Calculated properties

When Se incorporated on the S sublattice (Se_S) (site 6 of 9) in m-tantalum trisulfide (1 out of 36) is calculated with PBE+D3(BJ), the ΔE_sub is 0.63 eV.
When Ga incorporated on the Al sublattice (Ga_Al) (next to 5 Al and 7 Cu) in Al4Cu3 [C2/m] (1 out of 20) is calculated with PET-OMat-S (machine-learned potential), the ΔE_sub is 0.21 eV.
When Cu incorporated on the Pd sublattice (Cu_Pd) in PdPtSi [I-4m2] (1 out of 8) is calculated with PBE (remark: doubtful), the ΔE_sub is 1.05 eV.
We ran PBEsol on Sb incorporated on the Ge sublattice (Sb_Ge) (site 2 of 4) in Ge2SiN4 [Pm] (1 out of 8) (remark: doubtful) and found that its ΔE_sub is 3.77 eV.